[DFT (PBEsol)] CaZnAl in P4/nmm: E_form = -0.2 eV/atom
[r2SCAN meta-GGA] TaNi6Ga in P4/mmm: E_form = -0.3 eV/atom
[DFT-LDA] CsKSe in P4/nmm: E_form = -1.3 eV/atom
[HSE06 hybrid DFT] AgY2ScC in P4/mmm: E_form = -0.4 eV/atom
[HSE06 hybrid DFT] Ca2RhNiZn in Imm2: E_form = -0.4 eV/atom
[DFT (PBEsol)] BeZn3Se4 in R3m: E_form = -0.7 eV/atom
[r2SCAN meta-GGA] HfZrGa in P4/nmm: E_form = -0.4 eV/atom
[HSE06 hybrid DFT] PdSnS2 in R-3m: E_form = -0.3 eV/atom
[DFT (PBEsol)] KRhSe2 in R3m: E_form = -0.7 eV/atom
[MACE-MPA-0 (machine-learned potential)] Li2GeS3 in Cc: E_form = -0.9 eV/atom
[DFT (PBEsol)] Sc2Co2MnFeGe4 in C222 (remark: not the ground state): E_form = -0.5 eV/atom
[DFT (PBEsol)] Ni4GeSi in P4/mmm: E_form = -0.3 eV/atom